L12 SnPt3 by revPBE => DOS within ~0.2 eV of E_F 0.295 states/eV per atom, ⟨v_F⟩ 3.093 10⁵ m/s